{"compound": "Sc2Rh4Pt2B", "space_group": "I4/mmm", "method": "HSE06 hybrid DFT", "density of states within about 0.4 eV of the Fermi energy [states/eV per atom]": 0.526}
{"compound": "Ti2In5", "space_group": "P4/mbm", "system": "Ag on the Ti site (Ag_Ti), 1 in 8", "method": "GGA-PBEsol", "density of states within about 0.4 eV of the Fermi energy [states/eV per atom]": 0.662}
{"compound": "SrPt2Si", "space_group": "P3_212", "system": "La on the Sr site (La_Sr), 1 in 9", "method": "mBEEF", "density of states within about 0.4 eV of the Fermi energy [states/eV per atom]": 0.372}
{"compound": "Ti3Ta3Ge4", "space_group": "C2", "method": "HSE06 hybrid DFT", "density of states within about 0.4 eV of the Fermi energy [states/eV per atom]": 0.274}
{"compound": "VMoNi8", "space_group": "P4/m", "method": "r2SCAN meta-GGA", "density of states within about 0.4 eV of the Fermi energy [states/eV per atom]": 1.173, "Hill-averaged shear modulus G_H [GPa]": 95.91, "aggregate Young's modulus Y (VRH) [GPa]": 254.2, "alloy formation enthalpy from the I4/m parent compounds MoNi4 and VNi4 [meV atom⁻¹]": 0.374, "ν_H": 0.325, "aggregate compressional wave velocity V_P [km/s]": 6.325}
{"compound": "CaLa4Ag5", "space_group": "P4/mmm", "system": "neutral Ag-on-Ca antisite defect (Ag_Ca), 40-atom cell", "method": "SG4", "density of states within about 0.4 eV of the Fermi energy [states/eV per atom]": 0.990}
{"compound": "Ag5Cu3", "space_group": "Cm", "system": "neutral Cu vacancy (next to 8 Ag and 4 Cu), 32-atom cell", "method": "GGA-PBEsol", "density of states within about 0.4 eV of the Fermi energy [states/eV per atom]": 0.288}
{"compound": "Ti3HfCN3", "space_group": "Amm2", "method": "HSE06 hybrid DFT", "density of states within about 0.4 eV of the Fermi energy [states/eV per atom]": 0.288}
{"compound": "V2WMoS8", "space_group": "P3m1", "method": "rVV10", "density of states within about 0.4 eV of the Fermi energy [states/eV per atom]": 0.248, "DOS spin polarization near E_F [%]": -34.75, "largest atomic spin magnetic moment [μ_B]": 0.788}
{"compound": "kotulskite (palladium monotelluride)", "space_group": "P6_3/mmc", "system": "Se on the Pd site (Se_Pd), 1 in 16", "method": "GGA-PBEsol", "density of states within about 0.4 eV of the Fermi energy [states/eV per atom]": 0.518}
{"compound": "SrAu4In", "space_group": "F-43m", "system": "K on the Sr site (K_Sr), 25% K", "method": "GGA-PBEsol", "density of states within about 0.4 eV of the Fermi energy [states/eV per atom]": 0.500}
{"compound": "BaBi4O6Cl2", "space_group": "I4/mmm", "system": "neutral vacancy on the O sublattice (V_O) (next to 2 Bi), 26-atom cell", "method": "r2SCAN meta-GGA", "density of states within about 0.4 eV of the Fermi energy [states/eV per atom]": 0.093}
{"compound": "SrZn3", "space_group": "C2/m", "method": "HISS", "density of states within about 0.4 eV of the Fermi energy [states/eV per atom]": 0.401}
{"compound": "Y3Te2S2", "space_group": "P-1", "system": "neutral Y vacancy (next to 3 S and 3 Te), 35-atom cell", "method": "r2SCAN meta-GGA", "density of states within about 0.4 eV of the Fermi energy [states/eV per atom]": 0.173}
{"compound": "BaZnGa", "space_group": "Pnma", "system": "neutral Ga-on-Zn antisite defect (Ga_Zn), 24-atom cell", "method": "HSE06 hybrid DFT", "density of states within about 0.4 eV of the Fermi energy [states/eV per atom]": 0.538}
{"compound": "TaTi2SnS8", "space_group": "C2/m", "system": "neutral vacancy on the S sublattice (V_S) (site 2 of 4), 24-atom cell", "method": "HSE06+D3(BJ)", "density of states within about 0.4 eV of the Fermi energy [states/eV per atom]": 0.303}
{"compound": "Fe3CoNi12", "space_group": "P4/mmm", "system": "Cu on the Ni site (Cu_Ni) (site 1 of 5), 8.33% Cu", "method": "TM", "density of states within about 0.4 eV of the Fermi energy [states/eV per atom]": 0.928, "DOS spin polarization near E_F [%]": -66.17, "net spin magnetization integrated over the cell [μ_B]": 18.06, "largest atomic spin magnetic moment [μ_B]": 2.935}
{"compound": "fluorite-type cobalt disilicide", "space_group": "Fm-3m", "system": "Na on the Si site (Na_Si), 1 in 16", "method": "optB88-vdW", "density of states within about 0.4 eV of the Fermi energy [states/eV per atom]": 0.454}
{"compound": "SrCa3Zn8", "space_group": "Cm", "system": "neutral N interstitial (N_i), 36-atom cell", "method": "DFT-LDA", "density of states within about 0.4 eV of the Fermi energy [states/eV per atom]": 0.497}
{"compound": "FeCoNi2B2", "space_group": "Cm", "method": "HSE06 hybrid DFT", "density of states within about 0.4 eV of the Fermi energy [states/eV per atom]": 0.232, "DOS spin polarization near E_F [%]": 0.26, "largest atomic spin magnetic moment [μ_B]": 2.968}
{"compound": "Zr4PtCu", "space_group": "P4/mmm", "system": "Au on the Pt site (Au_Pt), 1 in 4", "method": "HSE03", "density of states within about 0.4 eV of the Fermi energy [states/eV per atom]": 0.572}
{"compound": "BaZnGa2Al", "space_group": "I-4m2", "system": "neutral Al-on-Zn antisite defect (Al_Zn), 25-atom cell", "method": "PBEsol+U", "density of states within about 0.4 eV of the Fermi energy [states/eV per atom]": 0.320}
{"compound": "TiMo3", "space_group": "Immm", "method": "WC", "density of states within about 0.4 eV of the Fermi energy [states/eV per atom]": 0.710}
{"compound": "Y8As3Te4Se", "space_group": "R-3m", "system": "neutral vacancy on the Y sublattice (V_Y) (next to 3 As and 3 Te), 32-atom cell", "method": "DFT-LDA", "density of states within about 0.4 eV of the Fermi energy [states/eV per atom]": 0.347}
{"compound": "Mn2PtNi5", "space_group": "Pbam", "system": "neutral vacancy on the Mn sublattice (V_Mn), 32-atom cell", "method": "r2SCAN meta-GGA", "density of states within about 0.4 eV of the Fermi energy [states/eV per atom]": 0.745, "DOS spin polarization near E_F [%]": -40.41, "net spin magnetization integrated over the cell [μ_B]": 40.82, "largest atomic spin magnetic moment [μ_B]": 3.744}
{"compound": "Mn3Ge", "space_group": "I4/mmm", "system": "neutral Mn vacancy (site 2 of 2), 32-atom cell", "method": "GGA-PBEsol", "density of states within about 0.4 eV of the Fermi energy [states/eV per atom]": 0.767, "DOS spin polarization near E_F [%]": -33.18, "net spin magnetization integrated over the cell [μ_B]": 6.039, "largest atomic spin magnetic moment [μ_B]": 2.674}
{"compound": "Ru7Co", "space_group": "P-6m2", "method": "GGA-PBEsol", "density of states within about 0.4 eV of the Fermi energy [states/eV per atom]": 0.899, "DOS spin polarization near E_F [%]": -2.09, "largest atomic spin magnetic moment [μ_B]": 1.190}
{"compound": "SrZn11", "space_group": "I4_1/amd", "system": "Au on the Zn site (Au_Zn) (site 1 of 3), 1 in 22", "method": "r²SCAN+SOC", "density of states within about 0.4 eV of the Fermi energy [states/eV per atom]": 0.196}
{"compound": "Mg12AuIn3", "space_group": "P4/mmm", "system": "neutral Au-on-Mg antisite defect (Au_Mg) (site 2 of 5), 32-atom cell", "method": "OFR2", "remark": "doubtful", "density of states within about 0.4 eV of the Fermi energy [states/eV per atom]": 0.421}
{"compound": "Au3Al2", "space_group": "Pnma", "system": "Cu substituting for Au (next to 6 Al and 4 Au), 1 in 24", "method": "r²SCAN+SOC", "density of states within about 0.4 eV of the Fermi energy [states/eV per atom]": 0.224}
{"compound": "In2FeCo9N3", "space_group": "P-3m1", "method": "r2SCAN meta-GGA", "density of states within about 0.4 eV of the Fermi energy [states/eV per atom]": 0.458, "DOS spin polarization near E_F [%]": -60.73, "largest atomic spin magnetic moment [μ_B]": 3.304, "alloy formation enthalpy from the Pm-3m parent compounds FeCo3N and InCo3N [meV atom⁻¹]": 2.468}
{"compound": "Zr5In3", "space_group": "P6_3/mcm", "system": "neutral In-on-Zr antisite defect (In_Zr) (8-fold site), 32-atom cell", "method": "r²SCAN+SOC", "density of states within about 0.4 eV of the Fermi energy [states/eV per atom]": 0.903}